DFT results

Crystal  Space group  Case  Functional  Distance between Au and its closest neighboring atom at the core, charge -1 [angstrom]  Löwdin Q(Au), core site, charge state -1 [e]  Distance from the dislocation core center to the most stable site, q = -1 [angstrom]  Excess Voronoi volume, in the undecorated dislocation core, of the lowest-energy site for defect charge -1 [%]
Si  Fd-3m  gold replacing silicon at the Shockley partial of 90° character, Burgers vector 1/6⟨112⟩, line along ⟨110⟩, glide plane (111), core structure: glide set, with the double-period reconstruction, one defect per 15.4 Å of line  DFT (r2SCAN)  2.37  0.72  0.9  2.3